PBEsol+DMFT run on Ni2CuAuS8 (C2/m) finished: highest long-lived on-site d-electron moment in the paramagnetic (PM) phase = 0.163 μB, largest instantaneous d-shell magnetic moment = 1.114 μB, quasiparticle mass renormalization = 1.184
DFT-PBEsol run on Al4Co3Cu (#47), on the lattice of Rh3CuAl4 finished: net magnetization = 0.12 μB/atom
r²SCAN+D3(BJ) run on UB12 (Fm-3m) finished: formation energy per atom = -0.28 eV per atom [measured: formation enthalpy = -433.2 kJ/mol (298 K)]
DFT (r2SCAN) run on B4CrW (#191) finished: net magnetization = 0.40 μB/atom
PET-OMAD-S (machine-learned potential) run on AlAu2Zr (#225) finished: longitudinal sound speed in the polycrystalline material = 3.630 km/s, transverse wave speed c_T in a polycrystalline solid = 1.157 km/s, Debye temperature Θ_D from the average sound velocity = 150.6 K
r²SCAN+SOC run on CaFr4P2 (#166) finished: formation energy per atom = -0.34 eV per atom
DFT (LDA) run on VWCN (P3m1), +1.6% uniaxial strain along [1-100], other dimensions held finished: DOS near E_F (about ±0.2 eV) = 0.561 states/eV per atom
hybrid DFT (HSE06) run on Cd2O8STe (#115), at 1 GPa (remark: doubtful: the cell may not be fully relaxed) finished: theoretical smallest direct gap = 4.055 eV
DFT-PBEsol run on Ba3SSe2 (Immm), +3% shear strain between [001] and [100] finished: m_h* (harmonic average over directions) = 0.484 mₑ, energy relative to the unstrained structure = 3.941 meV/atom, shear stress = 1.236 GPa
MACE-MPA-0 (machine-learned potential) run on AuIn2Pd (#164) finished: bulk modulus = 73 GPa
hybrid DFT (HSE06) run on Br6RbV (#216), +1.5% uniaxial strain along [001] finished: theoretical smallest direct gap = 1.340 eV
HSE06+D3(BJ) run on Pt2S3Te (#156) (remark: doubtful: it relaxed to a cell whose proportions differ from the given one's by over 8%) finished: formation energy per atom = -0.46 eV per atom